Calculated properties

Formula; Space group; System; Functional; Calculated smallest direct gap [eV]; experiment
AlGaNP; Cm; -; GW (G0W0 from PBE); 0.950; -
PtSe; P4_2/m; -; SCAN; 0.359; -
PbTi2SrO6; P4/mmm; P = 2 GPa; DFT (PBE); 2.058; -
ZnO; F-43m; at 3 GPa; GLLB-SC; 2.153; ZnO (zinc blende, F-43m) at ambient pressure: band gap 3.27 eV